Simulation summary

amorphous indium gallium zinc oxide with an atomic ratio of In:Ga:Zn = 4:1:1, O atom (bonded to 2 In and 1 Ga; 3.06 Å from the defect) at an O vacancy holding one H (charge -1; as H on metal; the missing O was bonded to 4 In; nearest metals Ga at 1.7 Å, In at 1.7 Å, In at 1.8 Å, In at 3.2 Å and Zn at 3.6 Å); DFT (r2SCAN) (remark: not checked against measurements; a learned potential made the glass; it may ionize in a larger cell; metals trap two of the electrons, and in HSE06 such forms are almost never as stable as charge +1; without the cell's charged background, about 0.2 eV higher per unit of positive charge; with the core hole its sign may differ); O 1s XPS binding energy shift (initial-state approximation) referenced to the mean of all O sites in the defect-free film -0.26 eV; O 1s binding energy shift without final-state effects, relative to the same atom in the absence of the defect -0.24 eV
amorphous InGaZnO4, O atom (bonded to 2 Ga and 1 Zn; 3.07 Å from the defect) at an O vacancy (charge +2; the missing O was bonded to 2 In and 2 Zn; nearest metals Zn at 2.2 Å, In at 2.4 Å, In at 2.4 Å, Ga at 3.0 Å and Zn at 3.5 Å); DFT (r2SCAN) (remark: not checked against measurements; a learned potential made the glass; includes a lasting rearrangement of the glass; without the cell's charged background, about 0.2 eV higher per unit of positive charge; with the core hole its sign may differ); O 1s XPS binding energy shift (initial-state approximation) referenced to the mean of all O sites in the defect-free film 0.92 eV; O 1s binding energy shift without final-state effects, relative to the same atom in the absence of the defect 0.24 eV
amorphous indium gallium zinc oxide with an atomic ratio of In:Ga:Zn = 5:1:3, O atom (bonded to 1 In, 1 Ga and 1 Zn; 3.04 Å from the defect) at an O vacancy holding one H (charge +1; as H on metal; the missing O was bonded to 2 In, 1 Ga and 1 Zn; nearest metals Ga at 2.0 Å, In at 2.3 Å, In at 2.5 Å, Zn at 2.5 Å and In at 3.4 Å); DFT (r2SCAN) (remark: not checked against measurements; a learned potential made the glass; without the cell's charged background, about 0.2 eV higher per unit of positive charge; with the core hole its sign may differ); O 1s XPS binding energy shift (initial-state approximation) referenced to the mean of all O sites in the defect-free film 0.22 eV; O 1s binding energy shift without final-state effects, relative to the same atom in the absence of the defect 0.20 eV
amorphous In-Zn mixed oxide with a molar In-to-Zn ratio of 5:1, O atom (bonded to 3 In and 1 Zn; to 4 In and 1 Zn without the defect; 3.24 Å from the defect) at an O vacancy holding one H (charge +1; as H on metal; the missing O was bonded to 4 In; nearest metals In at 2.0 Å, In at 2.2 Å, In at 2.8 Å, In at 3.0 Å and In at 3.6 Å); DFT (r2SCAN) (remark: not checked against measurements; a learned potential made the glass; without the cell's charged background, about 0.2 eV higher per unit of positive charge; with the core hole its sign may differ); O 1s XPS binding energy shift (initial-state approximation) referenced to the mean of all O sites in the defect-free film -0.23 eV; O 1s binding energy shift without final-state effects, relative to the same atom in the absence of the defect -0.06 eV
amorphous In-Ga-Zn oxide (In:Ga:Zn = 2:3:1), O atom (bonded to 1 In, 1 Ga and 1 Zn; 3.34 Å from the defect) at interstitial H (charge -1; as a hydroxyl; nearest metals Ga at 2.5 Å, In at 2.5 Å, Ga at 2.6 Å, Ga at 3.0 Å and Ga at 3.0 Å); DFT (r2SCAN) (remark: not checked against measurements; a learned potential made the glass; it may ionize in a larger cell; metals trap two of the electrons, and in HSE06 such forms are almost never as stable as charge +1; without the cell's charged background, about 0.2 eV higher per unit of positive charge; with the core hole its sign may differ); O 1s XPS binding energy shift (initial-state approximation) referenced to the mean of all O sites in the defect-free film -0.55 eV; O 1s binding energy shift without final-state effects, relative to the same atom in the absence of the defect -0.04 eV
amorphous indium gallium zinc oxide with an atomic ratio of In:Ga:Zn = 2:1:2, O atom (bonded to 3 In; 2.73 Å from the defect) at interstitial H (charge +1; as a hydroxyl; nearest metals Ga at 2.3 Å, Ga at 2.3 Å, Zn at 2.7 Å, In at 2.8 Å and Zn at 3.0 Å); DFT (r2SCAN) (remark: not checked against measurements; a learned potential made the glass; without the cell's charged background, about 0.2 eV higher per unit of positive charge; with the core hole its sign may differ); O 1s XPS binding energy shift (initial-state approximation) referenced to the mean of all O sites in the defect-free film -0.14 eV; O 1s binding energy shift without final-state effects, relative to the same atom in the absence of the defect 0.01 eV
amorphous In-Ga-Zn oxide (In:Ga:Zn = 3:1:1), O atom (bonded to 2 In and 1 Ga; 2.68 Å from the defect) at interstitial H (charge +1; as a hydroxyl; nearest metals In at 2.5 Å, Ga at 2.6 Å, In at 2.7 Å, In at 2.7 Å and In at 2.8 Å); DFT (r2SCAN) (remark: not checked against measurements; a learned potential made the glass; without the cell's charged background, about 0.2 eV higher per unit of positive charge; with the core hole its sign may differ); O 1s XPS binding energy shift (initial-state approximation) referenced to the mean of all O sites in the defect-free film -0.01 eV; O 1s binding energy shift without final-state effects, relative to the same atom in the absence of the defect 0.06 eV
amorphous In-Ga oxide (In:Ga = 3:1), O atom (bonded to 4 In; 2.75 Å from the defect) at an O vacancy (charge +2; the missing O was bonded to 4 In; nearest metals In at 2.4 Å, In at 2.5 Å, In at 2.6 Å, In at 3.1 Å and In at 3.2 Å); DFT (r2SCAN) (remark: not checked against measurements; a learned potential made the glass; includes a lasting rearrangement of the glass; without the cell's charged background, about 0.2 eV higher per unit of positive charge; with the core hole its sign may differ); O 1s XPS binding energy shift (initial-state approximation) referenced to the mean of all O sites in the defect-free film 0.04 eV; O 1s binding energy shift without final-state effects, relative to the same atom in the absence of the defect 0.26 eV
amorphous indium gallium zinc oxide with an atomic ratio of In:Ga:Zn = 3:1:2, O atom (bonded to 1 In and 2 Zn; 3.54 Å from the defect) at an O vacancy (charge +2; the missing O was bonded to 1 In, 1 Ga and 2 Zn; nearest metals Zn at 2.6 Å, Zn at 2.9 Å, Ga at 3.1 Å, In at 3.1 Å and In at 3.4 Å); DFT (r2SCAN) (remark: not checked against measurements; a learned potential made the glass; includes a lasting rearrangement of the glass; without the cell's charged background, about 0.2 eV higher per unit of positive charge; with the core hole its sign may differ); O 1s XPS binding energy shift (initial-state approximation) referenced to the mean of all O sites in the defect-free film 0.03 eV; O 1s binding energy shift without final-state effects, relative to the same atom in the absence of the defect 0.20 eV
amorphous indium gallium zinc oxide with an atomic ratio of In:Ga:Zn = 2:2:1, O atom (bonded to 2 Ga; 3.29 Å from the defect) at interstitial H (charge +1; as a hydroxyl; nearest metals Ga at 2.5 Å, Ga at 2.5 Å, In at 2.6 Å, Ga at 2.7 Å and In at 3.1 Å); DFT (r2SCAN) (remark: not checked against measurements; a learned potential made the glass; without the cell's charged background, about 0.2 eV higher per unit of positive charge; with the core hole its sign may differ); O 1s XPS binding energy shift (initial-state approximation) referenced to the mean of all O sites in the defect-free film -0.57 eV; O 1s binding energy shift without final-state effects, relative to the same atom in the absence of the defect 0.09 eV
amorphous Ga-Zn oxide (Ga:Zn = 5:1), O atom (bonded to 3 Ga and 1 Zn; 2.75 Å from the defect) at an O vacancy (charge +2; the missing O was bonded to 2 Ga and 2 Zn; nearest metals Ga at 2.2 Å, Ga at 2.4 Å, Zn at 2.5 Å, Zn at 2.7 Å and Ga at 3.0 Å); DFT (r2SCAN) (remark: not checked against measurements; a learned potential made the glass; includes a lasting rearrangement of the glass; without the cell's charged background, about 0.2 eV higher per unit of positive charge; with the core hole its sign may differ); O 1s XPS binding energy shift (initial-state approximation) referenced to the mean of all O sites in the defect-free film 1.01 eV; O 1s binding energy shift without final-state effects, relative to the same atom in the absence of the defect 0.28 eV
amorphous indium gallium zinc oxide with an atomic ratio of In:Ga:Zn = 4:2:3, O atom (bonded to 2 In and 1 Ga; to 3 In and 1 Ga without the defect; 2.46 Å from the defect) at an O vacancy (charge +2; the missing O was bonded to 4 In; nearest metals In at 2.3 Å, In at 2.3 Å, In at 2.6 Å, In at 2.6 Å and In at 3.3 Å); DFT (r2SCAN) (remark: not checked against measurements; a learned potential made the glass; without the cell's charged background, about 0.2 eV higher per unit of positive charge; with the core hole its sign may differ); O 1s XPS binding energy shift (initial-state approximation) referenced to the mean of all O sites in the defect-free film 0.11 eV; O 1s binding energy shift without final-state effects, relative to the same atom in the absence of the defect 0.50 eV